monoclinic hafnium dioxide, Sn_Hf-Sr_Hf pair, charge -1, spin 1/2, about C1 symmetry, nucleus: O with 3 Hf at 2.05 to 2.12 Å, 2.71 Å from the atom with the most spin by hybrid DFT (HSE06) (remark: this charge is never the stable one) => oxygen-17 hyperfine interaction tensor eigenvalue closest to zero -1.01 MHz, ¹⁷O HFC principal value A_ii (second largest in magnitude) -1.13 MHz, ¹⁷O principal hyperfine coupling constant (largest in magnitude) -12.2 MHz, core-polarization contribution to the ¹⁷O isotropic hyperfine coupling constant 2.91 MHz
α-aluminium oxide in R-3c, Ru_Al defect, charge +2, spin 3/2, about C3 symmetry, nucleus: O with 3 Al at 1.91 to 2.08 Å and 1 Ru at 1.96 Å, 1.96 Å from the atom with the most spin, mean of 3 alike by hybrid DFT (HSE06) => oxygen-17 hyperfine interaction tensor eigenvalue closest to zero -2.01 MHz, ¹⁷O HFC principal value A_ii (second largest in magnitude) 3.58 MHz, ¹⁷O principal hyperfine coupling constant (largest in magnitude) -7.20 MHz, core-polarization contribution to the ¹⁷O isotropic hyperfine coupling constant 2.62 MHz
periclase (magnesia), Li_Mg defect, charge +1, spin 1, about Cs symmetry, nucleus: O with 5 Mg at 2.07 to 2.11 Å and 1 Li at 2.09 Å, 2.97 Å from the atom with the most spin by hybrid DFT (HSE06) (remark: HSE06, which gave the structure, may spread the hole too far) => oxygen-17 hyperfine interaction tensor eigenvalue closest to zero 1.00 MHz, ¹⁷O HFC principal value A_ii (second largest in magnitude) 3.82 MHz, ¹⁷O principal hyperfine coupling constant (largest in magnitude) -17.4 MHz, core-polarization contribution to the ¹⁷O isotropic hyperfine coupling constant 6.66 MHz
monoclinic zirconium oxide, Mg_Zr-Vac_O pair, charge -1, spin 1/2, on the O site with 3 Zr at a mean 2.09 Å, about C1 symmetry, nucleus: O with 4 Zr at 2.12 to 2.27 Å, 4.95 Å from the atom with the most spin by hybrid DFT (HSE06) => oxygen-17 hyperfine interaction tensor eigenvalue closest to zero -5.28 MHz, ¹⁷O HFC principal value A_ii (second largest in magnitude) -5.43 MHz, ¹⁷O principal hyperfine coupling constant (largest in magnitude) -8.73 MHz, core-polarization contribution to the ¹⁷O isotropic hyperfine coupling constant 0.54 MHz
hafnon (hafnium orthosilicate), La_Hf-Si_Hf pair, charge -2, spin 1/2, about C1 symmetry, nucleus: O with 2 Si at 1.64 to 1.71 Å and 1 La at 2.46 Å, 1.71 Å from the atom with the most spin by hybrid DFT (HSE06) => oxygen-17 hyperfine interaction tensor eigenvalue closest to zero -53.3 MHz, ¹⁷O HFC principal value A_ii (second largest in magnitude) -53.7 MHz, ¹⁷O principal hyperfine coupling constant (largest in magnitude) -71.3 MHz, core-polarization contribution to the ¹⁷O isotropic hyperfine coupling constant 3.45 MHz
bixbyite yttrium(III) oxide, Hf_Y-N_O pair, charge +1, spin 1/2, on the Y site with 6 O at a mean 2.28 Å, about C1 symmetry, nucleus: O with 4 Y at 2.21 to 2.34 Å, 4.66 Å from the atom with the most spin by hybrid DFT (HSE06) => oxygen-17 hyperfine interaction tensor eigenvalue closest to zero -2.78 MHz, ¹⁷O HFC principal value A_ii (second largest in magnitude) -2.82 MHz, ¹⁷O principal hyperfine coupling constant (largest in magnitude) -9.27 MHz, core-polarization contribution to the ¹⁷O isotropic hyperfine coupling constant 1.74 MHz
HfZrO4 (HZO) in Pc, F_O-W_Hf pair, polar orthorhombic phase, Hf and Zr in alternate (001) planes, charge 0, spin 3/2, on the O site with 2 Hf and 1 Zr at a mean 2.11 Å, about C1 symmetry, nucleus: O with 2 Zr at 2.12 to 2.25 Å, 1 W at 2.16 Å and 1 Hf at 2.23 Å, 2.16 Å from the atom with the most spin by hybrid DFT (HSE06) => oxygen-17 hyperfine interaction tensor eigenvalue closest to zero 0.71 MHz, ¹⁷O HFC principal value A_ii (second largest in magnitude) -3.49 MHz, ¹⁷O principal hyperfine coupling constant (largest in magnitude) -5.13 MHz, core-polarization contribution to the ¹⁷O isotropic hyperfine coupling constant 1.37 MHz